{"compound": "aqueous oxidation of the Si-H bond of Si(SiH3)(CH3)(OH)-H (a cluster model of silicon with carbon) by H2O2", "system": "3 extra explicit H2O, [etchant] = 1 M, multistep oxidation pathway", "method": "ωB97M-V/SMD//B3LYP-D4", "remark": "this method missed its lab check", "electronic energy of the reactant complex relative to the isolated reactants [kJ/mol]": -30.0, "electronic energy of TS1 (Si–O bond formation and 2 H transfers) relative to the separated reactants [kJ/mol]": 39.3, "electronic energy of the adduct intermediate relative to the separated reactants [kJ/mol]": 36.8, "electronic energy of the second transition state relative to the separated reactants (H-O forms, Si-H breaks, O-O breaks and H transfer) [kJ/mol]": 67.1, "relative electronic energy of the product complex (separated reactants set to zero) [kJ/mol]": -488.5}
{"compound": "aqueous cleavage of the B-N bond of B(OH)2-NHB(NH2)2 (a cluster model of boron nitride) by OH⁻", "system": "with 3 extra explicit water molecules and 1 M etchant, via an associative route", "method": "ωB97M-V/SMD//B3LYP-D4", "remark": "this method missed its lab check", "electronic energy of the reactant complex relative to the isolated reactants [kJ/mol]": -57.3, "electronic energy change from the isolated reactants to the first TS (boron–oxygen bond formation and hydrogen transfer) [kJ/mol]": -9.6, "electronic energy of formation of the first intermediate (adduct) from the isolated reactants [kJ/mol]": -63.4, "electronic energy of the hydrogen-transfer transition state (TS2) referenced to the infinitely separated reactants [kJ/mol]": -29.9, "relative electronic energy of the second intermediate (adduct, separated reactants set to zero) [kJ/mol]": -47.3, "ΔEel of the B–N bond-breaking transition state TS3 vs. separated reactants [kJ/mol]": -38.9}
{"compound": "Zr-N scission by HF₂⁻ at an oxidized Zr nitride surface (aqueous, cluster model Zr(OH)₃-NHZr(OH)₃)", "system": "3 added explicit waters, c(etchant) = 1 mol/L, via initial addition of the new group to the metal", "method": "ωB97M-V/SMD//B3LYP-D4", "remark": "this method missed its lab check; includes the metal's uptake of water; the metal may hold too few waters; forms with a further bridge, which can be much lower, were left out", "electronic energy of the reactant complex relative to the isolated reactants [kJ/mol]": -190.9, "electronic energy of TS1 (Zr–F bond formation) relative to the isolated reactants [kJ/mol]": -178.0, "electronic energy of the first intermediate (bond intact, new non-water ligand on the metal) relative to the separated reactants [kJ/mol]": -253.4, "Eel(TS2, Zr–F forming) − Eel(separated reactants) [kJ/mol]": -225.1, "second-intermediate electronic energy (bond not yet cleaved, incoming non-water group coordinated to the metal, zero at infinitely separated reactants) [kJ/mol]": -294.5, "relative electronic energy of the product complex (separated reactants set to zero) [kJ/mol]": -294.2}
{"compound": "aqueous cleavage of the P-O bond of [PH(O)2-OCH2CH3]⁻ by OH⁻", "system": "with 3 extra explicit water molecules and 1 M etchant, via an associative route", "method": "ωB97M-V/SMD//B3LYP-D4", "remark": "this method missed its lab check; continuum solvation is poor at so high a charge", "electronic energy of the reactant complex relative to the isolated reactants [kJ/mol]": -39.7, "electronic energy of TS1 (P–O bond formation) relative to the isolated reactants [kJ/mol]": 49.2, "electronic energy of the adduct intermediate relative to the separated reactants [kJ/mol]": 43.4, "electronic energy of TS2 (P-O bond cleavage and H transfer) relative to the separated reactants [kJ/mol]": 49.3, "relative electronic energy of the product complex (separated reactants set to zero) [kJ/mol]": -95.3}
{"compound": "HF-assisted hydrolysis of the Si–F bond in Si(OH)₃-F in aqueous solution", "system": "with 3 extra explicit water molecules and 1 M etchant, via an associative route", "method": "ωB97M-V/SMD//B3LYP-D4", "remark": "this method missed its lab check", "electronic energy of the reactant complex relative to the isolated reactants [kJ/mol]": -45.2, "electronic energy of TS1 (Si–O bond formation and 3 H transfers) relative to the separated reactants [kJ/mol]": -9.8, "electronic energy of the adduct intermediate relative to the separated reactants [kJ/mol]": -20.7, "electronic energy of TS2 (Si-F bond cleavage and H transfer) relative to the separated reactants [kJ/mol]": 3.0, "relative electronic energy of the product complex (separated reactants set to zero) [kJ/mol]": -17.3}
{"compound": "aqueous Si–N bond cleavage in Si(OH)₃-N(SiH₃)₂ (Si3N4 cluster model) by H2O with the assistance of H₂SO₄", "system": "microsolvated by 3 additional H2O, c(preassociated etchant) = 1 mol/L, associative path", "method": "ωB97M-V/SMD//B3LYP-D4", "remark": "this method missed its lab check", "electronic energy of the reactant complex relative to the isolated reactants [kJ/mol]": -54.9, "electronic energy of TS1 (Si–O bond formation) relative to the isolated reactants [kJ/mol]": -19.7, "electronic energy of formation of the first intermediate (adduct) from the isolated reactants [kJ/mol]": -38.8, "electronic energy of the hydrogen-transfer transition state (TS2) referenced to the infinitely separated reactants [kJ/mol]": -22.0, "relative electronic energy of the second intermediate (adduct, separated reactants set to zero) [kJ/mol]": -30.0, "ΔEel of the Si–N bond-breaking transition state TS3 vs. separated reactants [kJ/mol]": -25.8}
{"compound": "the aqueous cleavage of the Si-N bond of Si(OSiH3)2(NH2)-NHSiH3 (a cluster model of silicon oxynitride) by F⁻", "system": "3 further explicit waters, etchant at 1 mol/L, associative path", "method": "ωB97M-V/SMD//B3LYP-D4", "remark": "this method missed its lab check", "electronic energy of the reactant complex relative to the isolated reactants [kJ/mol]": -39.7, "electronic energy of TS1 (Si–F bond formation) relative to the isolated reactants [kJ/mol]": -35.5, "electronic energy of formation of the first intermediate (adduct) from the isolated reactants [kJ/mol]": -65.5, "electronic energy of the hydrogen-transfer transition state (TS2) referenced to the infinitely separated reactants [kJ/mol]": -30.9, "relative electronic energy of the second intermediate (adduct, separated reactants set to zero) [kJ/mol]": -45.4, "electronic energy of the third transition state relative to the separated reactants (Si-O forms and H transfer) [kJ/mol]": -6.3}
{"compound": "neutral Ge–Te bond hydrolysis in GeH₂(OH)–TeGeH₃ (GeTe cluster model) in water", "system": "+3 explicit H2O, pure H2O, direct, no adduct", "method": "ωB97M-V/SMD//B3LYP-D4", "remark": "this method missed its lab check", "electronic energy of the reactant complex relative to the isolated reactants [kJ/mol]": -34.6, "electronic energy of the transition state relative to the separated reactants (Ge-O forms, Ge-Te breaks and H transfer) [kJ/mol]": 20.9, "relative electronic energy of the product complex (separated reactants set to zero) [kJ/mol]": -2.1}
{"compound": "the aqueous cleavage of the Si-C bond of Si(OH)3-C≡CH (a cluster model of a low-k film, as made or after a plasma) by acid hydrolysis with H3O⁺", "system": "3 further explicit waters, etchant at 1 mol/L, associative path", "method": "ωB97M-V/SMD//B3LYP-D4", "remark": "this method missed its lab check; probably too high, as the hydronium must stay beside the bond", "electronic energy of the reactant complex relative to the isolated reactants [kJ/mol]": -39.2, "electronic energy of TS1 (Si–O bond formation) relative to the isolated reactants [kJ/mol]": 1.7, "electronic energy of the adduct intermediate relative to the separated reactants [kJ/mol]": -10.9, "TS2 electronic energy referenced to the free reactants (Si-C bond-breaking step involving 3 H transfers) [kJ/mol]": 83.6, "relative electronic energy of the product complex (separated reactants set to zero) [kJ/mol]": -88.3}
{"compound": "the aqueous cleavage of the Si-Ge bond of SiH(OH)2-GeH3 (a cluster model of SiGe) by OH⁻", "system": "3 further explicit waters, etchant at 1 mol/L, associative path", "method": "ωB97M-V/SMD//B3LYP-D4", "remark": "this method missed its lab check", "electronic energy of the reactant complex relative to the isolated reactants [kJ/mol]": -85.8, "electronic energy of TS1 (Si–O bond formation) relative to the isolated reactants [kJ/mol]": -36.9, "electronic energy of formation of the first intermediate (adduct) from the isolated reactants [kJ/mol]": -72.3, "second-step (Si–Ge bond scission) transition-state electronic energy relative to the reactants at infinite separation [kJ/mol]": -70.9, "INT2 electronic energy relative to infinitely separated reactants (bond broken, new substituent on the central atom) [kJ/mol]": -123.8, "relative electronic energy of TS3 (H transfer, separated reactants set to zero) [kJ/mol]": -82.2}
{"compound": "aqueous cleavage of the Si-O bond of Si(OH)2-O in the ring Si(OH)2O(Si(OH)2O)2 (a cluster model of strained SiO2) by OH⁻", "system": "with 3 extra explicit water molecules and 1 M etchant, via an associative route", "method": "ωB97M-V/SMD//B3LYP-D4", "remark": "this method missed its lab check", "electronic energy of the reactant complex relative to the isolated reactants [kJ/mol]": -124.6, "electronic energy of TS1 (Si–O bond formation and 2 H transfers) relative to the separated reactants [kJ/mol]": -65.0, "electronic energy of the adduct intermediate relative to the separated reactants [kJ/mol]": -114.9, "second-step (Si–O bond scission) transition-state electronic energy relative to the reactants at infinite separation [kJ/mol]": -87.6, "relative electronic energy of the product complex (separated reactants set to zero) [kJ/mol]": -119.4}
{"compound": "the aqueous cleavage of the Si-O bond of Si(NH2)(OH)2-OSiH3 (a cluster model of silicon oxynitride) by F⁻", "system": "3 further explicit waters, etchant at 1 mol/L, associative path", "method": "ωB97M-V/SMD//B3LYP-D4", "remark": "this method missed its lab check", "electronic energy of the reactant complex relative to the isolated reactants [kJ/mol]": -64.0, "electronic energy of TS1 (Si–F bond formation) relative to the isolated reactants [kJ/mol]": -38.9, "electronic energy of the adduct intermediate relative to the separated reactants [kJ/mol]": -63.4, "second-step (Si–O bond scission) transition-state electronic energy relative to the reactants at infinite separation [kJ/mol]": -16.9, "relative electronic energy of the product complex (separated reactants set to zero) [kJ/mol]": -77.0}